When CdHg3Se4 [P-43m] is calculated with PBEsol+D3(BJ), the calculated band gap is 0.00 eV.
We ran HSE06+D3(BJ) on an isolated sheet of Hf2Zr2S5Te3 [Pm] (2-layer-thick film) and found that its calculated band gap is 0.00 eV.
We ran HSE06 hybrid DFT on UBi2O6 [P-3m1] and found that its calculated band gap is 3.26 eV.
We ran HSE06 hybrid DFT on the (110) Ru2GeSn surface [P4/mmm] (thickness t = 6.5 Å) and found that its calculated band gap is 0.00 eV.
When Ge2SbAsF10 [P1] is calculated with LC-ωPBE, the calculated band gap is 10.85 eV.
We ran r2SCAN meta-GGA on the (0001) Au3Ag surface [P63/mmc] (thickness t = 4.8 Å) and found that its calculated band gap is 0.00 eV.
We ran MS1 on IrPt2S6 [C2/m] and found that its calculated band gap is 0.00 eV.
When Sb4In2Se7SCl2 [P1] is calculated with HSE06 hybrid DFT, the calculated band gap is 1.52 eV.
When an isolated sheet of ZrTiS2Se2 [P2/m] (1-layer) is calculated with HSE06+D3(BJ), the calculated band gap is 0.59 eV.
We ran HSE06 hybrid DFT on the (001) Sr4CaO5 surface [I4/m] (thickness t = 7.6 Å) and found that its calculated band gap is 3.56 eV.
When a (100) surface slab of Mn4GaAl (film thickness ca. 8 Å, Miller indices {110} in the underlying tetragonal lattice, Si substitution at the outermost Al positions) is calculated with PBEsol+DMFT, the calculated band gap is 0.00 eV.
We ran HSE06 hybrid DFT on the (110) Pt4Pd5Zn surface [Pmmm] (thickness t = 4.5 Å) and found that its calculated band gap is 0.00 eV.